Task: estimate the HSE06 result for a tantalum–nitrogen defect pair (Ta$_{\mathrm{Hf}}$–N$_{\mathrm{i}}$) in m-HfO$_{2}$ (remark: Ta_Hf–N_i can rearrange into a lower defect; N_i can rearrange into a lower defect).
Answer: pair binding energy (isolated defects minus complex) for (Ta$_{\mathrm{Hf}}$-N$_{\mathrm{i}}$)$^{4+}$ formed from Ta$_{\mathrm{Hf}}^{+}$ + N$_{\mathrm{i}}^{3+}$ -0.14 eV, pair binding energy (isolated defects minus complex) for (Ta$_{\mathrm{Hf}}$-N$_{\mathrm{i}}$)$^{3+}$ formed from Ta$_{\mathrm{Hf}}^{+}$ + N$_{\mathrm{i}}^{2+}$ -0.36 eV, pair binding energy (isolated defects minus complex) for (Ta$_{\mathrm{Hf}}$-N$_{\mathrm{i}}$)$^{2+}$ formed from Ta$_{\mathrm{Hf}}^{+}$ + N$_{\mathrm{i}}^{+}$ -0.17 eV and pair binding energy (isolated defects minus complex) for (Ta$_{\mathrm{Hf}}$-N$_{\mathrm{i}}$)$^{0}$ formed from Ta$_{\mathrm{Hf}}^{+}$ + N$_{\mathrm{i}}^{-}$ 0.55 eV

Task: estimate the r2SCAN with HSE06 band edges result for strontium incorporated on the silver sublattice in ordered AgTe$_{0.5}$S$_{1.5}$ (space group Cc) (Wyckoff site 4a, (x, y, z) = (0.0, 0.28, 0.46), atomic chemical potentials minimizing the defect formation energy).
Answer: formation energy (charge +1, Fermi level at VBM) -0.32 eV, formation energy (charge 0, Fermi level at VBM) 1.29 eV and formation energy (charge -1, Fermi level at VBM) 2.67 eV

Q: What does r2SCAN give for Ba$_{2}$LaFe$_{3}$O$_{9}$ (01$\bar{1}$2) (space group P$\bar{3}$m1) (top layer half a layer of O, then BaFeO and 2 O and, on the other side, top layer half a layer of O, then LaFeO)?
A: The average of the principal surface stresses (mean of both faces, tension positive) is 0.7 N/m.

Q: What does r2SCAN+rVV10 give for the (100) surface of orthorhombic SiS2 (space group Ibam) (ending in S over Si, from the bulk band edges)?
A: The VBM depth below vacuum is 6.4 eV.

Q: What does r2SCAN+rVV10 with HSE06 band edges give for carbon incorporated on the phosphorus sublattice in ordered InAs$_{0.5}$P$_{0.5}$ (space group I$\bar{4}$2d)?
A: The acceptor level (-/0) above E$_{v}$ is 0.03 eV and the acceptor level (-/0) below E$_{c}$ is 0.88 eV.

Q: What does r2SCAN+rVV10 give for In$_{2}$Se$_{5}$ (010) (space group Cc) (top layer Se, then Se and Se, from the bulk band edges)?
A: The EA is 4.0 eV.

Q: What does HSE06 give for Sr$_{3}$LaP$_{3}$ (110) (space group P2$_{1}$3) (top layer P, then SrLaP$_{2}$, from the bulk band edges)?
A: The VBM depth below vacuum is 4.0 eV.

Task: estimate the r2SCAN+rVV10 result for the (011) surface of Tl3PS4 (space group Pnma) (ending in S over Tl, from the bulk band edges).
Answer: VBM depth below vacuum 5.5 eV

Task: estimate the r2SCAN result for CuCrSe$_{2}$ (space group R3m).
Answer: magnetic moment 0.0 μ_B/atom

Q: What does RPA+ on r2SCAN's orbitals give for Cu migration by the interstitial mechanism in SiO2 (α-quartz, charge +1) (remark: this method missed its lab check)?
A: The migration energy E$_{m}$ parallel to [0 0 1] is 0.05 eV.

Task: estimate the r2SCAN result for P$_{2}$O$_{5}$ (110) (space group Fdd2) (top layer O, then O and P).
Answer: E − E$_{VBM}$ of occupied surface states 1.80 eV and isotropic surface stress f (tensile positive) 0.1 N/m

Task: estimate the r2SCAN result for ZrRhSn (11$\bar{2}$2) (space group P$\bar{6}$2c) (top layer half a layer of Rh, then Rh and Sn).
Answer: work function Φ 4.4 eV

Task: estimate the r2SCAN result for the (001) surface of Ca4O(PO4)2 (space group P21) (ending in half a plane of Ca2O6 over O, from the bulk band edges).
Answer: VBM depth below vacuum 5.8 eV

Q: What does r2SCAN+rVV10 with HSE06 band edges give for Mg on Sn's site in chalcopyrite MgSnAs2 (space group I-42d)?
A: The number of unpaired electrons in the 0 charge state is 0.00, the number of unpaired electrons in the -1 charge state is 1 and the number of unpaired electrons in the -2 charge state is 0.00.

Task: estimate the DD-RSH-CAM result for nitrogen incorporated on the oxygen sublattice in Ba$_{2}$Y(CO$_{3}$)$_{2}$F$_{3}$ (space group Pbcn) (Wyckoff 8d, x = 0.2, y = 0.12, z = 0.86).
Answer: donor level (0/+) above E$_{v}$ 2.82 eV, donor level (0/+) below E$_{c}$ 7.31 eV, acceptor level (-/0) above E$_{v}$ 5.15 eV and acceptor level (-/0) below E$_{c}$ 4.98 eV

Q: What does r2SCAN give for a fluorine–manganese defect pair (F$_{\mathrm{N}}$–Mn$_{\mathrm{Ga}}$) in hexagonal GaN?
A: The pair binding energy (isolated defects minus complex) for (F$_{\mathrm{N}}$-Mn$_{\mathrm{Ga}}$)$^{2+}$ formed from F$_{\mathrm{N}}^{2+}$ + Mn$_{\mathrm{Ga}}^{0}$ is 0.55 eV, the pair binding energy (isolated defects minus complex) for (F$_{\mathrm{N}}$-Mn$_{\mathrm{Ga}}$)$^{+}$ formed from F$_{\mathrm{N}}^{2+}$ + Mn$_{\mathrm{Ga}}^{-}$ is 1.43 eV and the pair binding energy (isolated defects minus complex) for (F$_{\mathrm{N}}$-Mn$_{\mathrm{Ga}}$)$^{-}$ formed from F$_{\mathrm{N}}^{0}$ + Mn$_{\mathrm{Ga}}^{-}$ is 0.71 eV.

Task: estimate the r2SCAN with HSE06 band edges result for Na on Ca's site in cubic perovskite CsCaF3 (space group Pm-3m) (in the growth that favours it most) (remark: further charges may be stable).
Answer: defect formation energy with E$_{F}$ halfway between the VBM and CBM -1.70 eV

Task: estimate the HSE06 result for silicon incorporated on the gallium sublattice in HgGa$_{4}$As$_{4}$Se (space group R3m) (at (0, 0, 0.4), Wyckoff 3a).
Answer: donor level (0/+) above E$_{v}$ 0.98 eV and donor level (0/+) below E$_{c}$ 0.00 eV

Task: estimate the r2SCAN+rVV10 with HSE06 band edges result for fluorine incorporated on the tellurium sublattice in Mg$_{2}$HgTe$_{3}$ (space group Cc) (Wyckoff site 4a, (x, y, z) = (0.37, 0.09, 0.12), atomic chemical potentials minimizing the defect formation energy).
Answer: formation energy (charge +1, Fermi level at VBM) 0.40 eV, formation energy (charge -1, Fermi level at VBM) 2.82 eV, formation energy (charge -2, Fermi level at VBM) 5.02 eV and formation energy (charge -3, Fermi level at VBM) 6.73 eV

Task: estimate the r2SCAN result for YCoAl$_{2}$ (100) (space group Cmcm) (top layer YCoAl$_{2}$, then YCoAl$_{2}$).
Answer: surface energy γ 1.8 J/m^2

Task: estimate the r2SCAN result for BaZn$_{3}$(BO$_{3}$)$_{2}$F$_{2}$ (10$\bar{1}$0) (space group P$\bar{3}$) (top layer ZnF (out of ZnBF), then O, B (out of ZnBF) and O).
Answer: surface energy γ 1.1 J/m^2

Q: What does r2SCAN with HSE06 band edges give for antisite potassium on the magnesium sublattice in perovskite KMgF$_{3}$ (space group Pm$\bar{3}$m) (remark: further charges may be stable)?
A: The number of unpaired electrons in the 0 charge state is 1 and the number of unpaired electrons in the -1 charge state is 0.00.

Task: estimate the DD-RSH-CAM result for Ge on As's site in Ba2AsSe3Br (space group Pnma).
Answer: donor level (0/+) above E$_{v}$ 0.59 eV, donor level (0/+) below E$_{c}$ 2.58 eV, acceptor level (-/0) above E$_{v}$ 1.36 eV and acceptor level (-/0) below E$_{c}$ 1.82 eV

Q: What does r2SCAN give for LaPt$_{5}$ (0001) (space group P6/mmm) (top layer 3 Pt, then LaPt$_{2}$)?
A: The work function Φ is 5.5 eV.